First-principles data

Calculations on a-SiCN (atomic ratio Si:C:N = 42:27:31, mass density 2.677 g cm⁻³) with r²SCAN+rVV10 (remark: a learned potential made the glass) yield an elastic modulus (E) of 231 GPa, an average number of nearest neighbors per atom of 3.48, an average bond distance of 1.804 Å, a formation energy relative to the pure elements of -0.351 eV per atom and a scalar pressure of -7.7 GPa.
Calculations on a-C:H (22 at.% H, mass density 2.063 g cm⁻³) with r²SCAN+rVV10 (remark: a learned potential made the glass) yield an elastic modulus (E) of 210 GPa, an average number of nearest neighbors per atom of 3.22, an average bond distance of 1.451 Å, a formation energy relative to the pure elements of 0.349 eV per atom and a scalar pressure of 2.0 GPa.
Calculations on amorphous As20Te80 with r²SCAN+rVV10 (remark: a learned potential made the glass) yield an elastic modulus (E) of 19.2 GPa, an average number of nearest neighbors per atom of 2.37, an average bond distance of 2.760 Å and a formation energy relative to the pure elements of 0.125 eV per atom.
Calculations on a-SiN (atomic ratio Si:N = 53:47, mass density 2.685 g cm⁻³) with r²SCAN+rVV10 (remark: a learned potential made the glass) yield an elastic modulus (E) of 195 GPa, an average bond distance of 1.879 Å, a formation energy relative to the pure elements of -0.765 eV per atom and a scalar pressure of -3.4 GPa.
Calculations on amorphous B39H35N26 at 1.960 g/cm³ with r²SCAN+rVV10 (remark: a learned potential made the glass) yield an elastic modulus (E) of 148 GPa, an average number of nearest neighbors per atom of 3.88, an average bond distance of 1.569 Å, a formation energy relative to the pure elements of -0.515 eV per atom and a scalar pressure of 6.1 GPa.
Calculations on a-B–C–N (51 at.% B, 14 at.% C and 35 at.% N, mass density 2.341 g cm⁻³) with r²SCAN+rVV10 (remark: a learned potential made the glass) yield an elastic modulus (E) of 238 GPa, an average number of nearest neighbors per atom of 3.24, an average bond distance of 1.511 Å, a formation energy relative to the pure elements of -0.547 eV per atom and a scalar pressure of -1.1 GPa.
Calculations on amorphous Si81N14O5 at 2.511 g/cm³ with r²SCAN+rVV10 (remark: a learned potential made the glass) yield an elastic modulus (E) of 136 GPa, an average number of nearest neighbors per atom of 3.75, an average bond distance of 2.184 Å, a formation energy relative to the pure elements of -0.226 eV per atom and a scalar pressure of 1.1 GPa.
With r²SCAN+rVV10, we obtain for a-Sb–Se (7 at.% Sb and 93 at.% Se) (remark: a learned potential made the glass) an elastic modulus (E) of 11.9 GPa, an average number of nearest neighbors per atom of 2.09 and a formation energy relative to the pure elements of 0.0575 eV per atom.